{"compound": "orthorhombic MgBaSi", "space_group": "Pnma", "system": "(010) surface plane, 7.1 Å thick layer", "method": "DFT-r2SCAN", "ionization energy [eV]": 3.05}
{"compound": "orthorhombic Cd2Tl3I7", "space_group": "Pbam", "system": "(010) surface plane, 22.1 Å thick layer", "method": "DFT-r2SCAN", "ionization energy [eV]": 5.88}
{"compound": "rhombohedral SnInBr3", "space_group": "R-3", "system": "(10-11) surface plane, 12.8 Å thick layer", "method": "HLE17", "ionization energy [eV]": 6.67}
{"compound": "orthorhombic BaHOBr", "space_group": "Pnma", "system": "(010) surface plane, 10.8 Å thick layer", "method": "DFT-r2SCAN", "ionization energy [eV]": 5.98}
{"compound": "monoclinic CrCoS2Br2", "space_group": "P21/m", "system": "two-dimensional structure, 2L", "method": "r2SCAN+rVV10", "ionization energy [eV]": 6.25}
{"compound": "monoclinic Ag2SrTe2", "space_group": "C2/c", "system": "(001) surface plane, 10.1 Å thick layer", "method": "DFT-HSE06", "ionization energy [eV]": 5.20}
{"compound": "HfS2", "system": "two-dimensional structure", "method": "DFT-r2SCAN", "ionization energy [eV]": 6.73}
{"compound": "CdZn2S3", "space_group": "Imm2", "system": "(100) surface, 9.7 Å film", "method": "vdW-DF-cx", "ionization energy [eV]": 6.04}